1. InGa3P2As2 [R3m]: optB86b-vdW (remark: doubtful: the gap is so narrow that the bands may be crossed or inverted) calculated band gap 0.1 eV
2. CsKPdI2Cl2 [P2/m]: r²SCAN+rVV10 (remark: doubtful: it includes the strain energy of another functional's geometry) energy of mixing from CsKPdCl4 and CsKPdI4 in the Pmmm structure -6.684 meV/atom
3. Sr5Al [R32], same cell size and shape as Sr5Mg: DFT-r2SCAN (remark: doubtful: the average over energy may be far from the value at the Fermi level itself, and can even change the other way) density of states within about 0.2 eV of the Fermi level 1.175 states/eV per atom
4. CdHg4Se3Te2 [Cm]: SevenNet-l3i5 (machine-learned potential) volume 33 Å³/atom